Simulation summary

1. Mn-Fe-Co-Pd compound MnFe8Co3Pd4 (P4mm): GGA-PBEsol density of states within about 0.4 eV of the Fermi level 0.966 states/eV per atom, spin polarisation near the Fermi level -37.36 %, shear modulus (Hill average) 81.35 GPa, Young's modulus (Hill average) 215.2 GPa, elastic constant C11 312.8 GPa, elastic constant C12 95.69 GPa
2. Rb5CuO2Te (P4/mmm): HSE computed band gap 2.2 eV